RPBE//rev-vdW-DF2 gives the reaction Al(CH3)2F* → Al(CH3)2* + F* on Mo(111) (remark: this method puts whole depositions too far uphill) a reaction energy (each species adsorbed separately) of 0.39 eV.

optB88-vdW//rev-vdW-DF2 gives the reaction Ni(CH2CHCH2)(CH2CHCH)* → Ni(CH2CHCH2)* + CH2CHCH* on Al/Ni-terminated NiAl(110) (remark: this method puts whole depositions too far uphill) a reaction energy (each species adsorbed separately) of 0.11 eV.

optB88-vdW//rev-vdW-DF2 gives OH* dissociation into H* and O* on CH3C-covered Rh(111) (CH3C coverage 6.0 nm⁻²) (1.01 nm² surface supercell) (remark: not checked against measurements) a reaction energy (each species adsorbed separately) of -0.13 eV.

optB88-vdW//r²SCAN+rVV10 gives the reaction [C2H5O]* + MoCl5 → Cl* + [C2H5O]MoCl4 at a full inhibitor layer of ethanol (bound by EtOH + OH* → C2H5O* + H2O; 3.4 per nm²) on amorphous MoO3 with 4.1 OH per nm² (a model of molybdenum's native oxide) (1.46 nm² cell) (remark: not checked against measurements; in the adsorbed product the ligand only bridges to the surface; one patch of a glass that a learned potential made) a reaction energy (from the separated reactants to the adsorbed products) of -1.13 eV.

HSE06-D3(BJ)//r²SCAN+rVV10 predicts that the reaction O-H* + SiCl4 → O-SiCl3* + HCl on methyl-terminated amorphous SiO2 with residual OH (2.8 Si-CH3 and 1.4 OH per nm²), a model of SiOCH (1.45 nm² surface unit cell) (remark: not checked against measurements; one patch of a glass that a learned potential made; the slab may have a lower form) has a reaction energy (from the separated reactants to the adsorbed products) of -0.88 eV, a reaction energy (from the separated reactants to the separated products) of -0.60 eV and a desorption energy of the gaseous product of 0.28 eV.

HSE06-D3(BJ)//r²SCAN+rVV10 predicts that the reaction Mo(CO)5* + H2 → Mo(CO)4(H2)* + CO on β-Si3N4(0001) with 6.0 OH and 6.0 NH per nm², carrying the product of Mo(CO)6 → Mo(CO)5* + CO (1.50 nm² cell) (remark: not checked against measurements; the slab has a lower form) has a reaction energy (from the separated reactants to the adsorbed products) of 0.68 eV, a reaction energy (from the separated reactants to the separated products) of 0.91 eV and a desorption energy of the gaseous product of 0.24 eV.

optB88-vdW//rev-vdW-DF2 predicts that the reaction Si2H6* + Cl* → SiH3SiH2* + HCl* on Ni-terminated δ-Ni2Si(100) (axes b < a < c) (remark: not checked against measurements; a bond is so stretched that an adsorbate may be little more than its pieces) has a reaction energy (each species adsorbed separately) of 0.94 eV.

rev-vdW-DF2//r²SCAN+rVV10 predicts that the etch step *Ag + *Br → AgBr(g) (the Ag is an adatom, and takes Br from the terrace) on Ag(111) with 0.9 Br/nm² on the terrace (surface unit cell of 1.15 nm²) (remark: not checked against measurements) has a reaction energy (to the separated products) of 2.06 eV, a reaction energy (to the adsorbed products, before desorption) of 0.01 eV and a desorption energy of the gaseous product of 2.06 eV.

RPBE//r²SCAN+rVV10 predicts that the ligand transfer F* + Sn(acac)2 → acac* + SnF(acac), which hands acac to a top In atom (originally bonded to 6 F) on InF3(01-12) facet (surface unit cell of 1.17 nm²) (remark: not checked against measurements) has a reaction energy (from the separated reactants to the separated products) of -0.20 eV.

ωB97M-V//r²SCAN+rVV10 gives the reaction Be (adatom) + In (top layer) → Be (top layer) + In (adatom) (an adatom's exchange into the top layer) on clean InAs (110) (surface cell area 1.57 nm²) (remark: not checked against measurements) a reaction energy of -1.23 eV.

rev-vdW-DF2 predicts that the dissociation of adsorbed CCO into adsorbed C2 and O on O-precovered Ru(0001) (13.8 O atoms per nm²) (1.02 nm² surface supercell) (remark: not checked against measurements) has a reaction energy (each species adsorbed separately) of 3.67 eV.

HSE06-D3(BJ)//r²SCAN+rVV10 predicts that the reaction SiH2Cl* → SiHCl* + H* (decomposition of an adsorbed fragment; the group's H moves to a surface Si atom that is two bonds from its site, and its Si atom bonds to a surface Ge atom that is two bonds from its site) at the two atoms of one dimer (Si-SiH2Cl and Si-Cl) on otherwise clean Si0.5Ge0.5(001)-2×1, strained to the lattice of Si (−2.0%) (2.36 nm² cell) (remark: not checked against measurements; a state with two lone dangling bonds may have a lower, spin-polarized form; one random arrangement of the alloy) has a reaction energy of -0.23 eV.